Simulation summary

With r2SCAN+rVV10, we obtain for the orthorhombic CuTe (001)/orthorhombic Ca₂SnO₄ (010) interface a shortest distance across of 3.23 Å and an interface dipole of -0.942 eV.
Calculations on Ca₃Hg (1 1 0) in Pnma with r2SCAN meta-GGA yield a work function of 2.99 eV.
With r2SCAN+rVV10 with HSE06 band edges, we obtain for the rhombohedral GeSb₂Te₄ (0001)/orthorhombic Y₃TaO₇ (110) heterointerface a valence offset (film less substrate) of 2.94 eV and a conduction offset (film less substrate) of -1.90 eV.
Calculations on ZrNi₂Al₅ in I4/mmm with r2SCAN meta-GGA yield a magnetic moment of 0.00 μB per atom.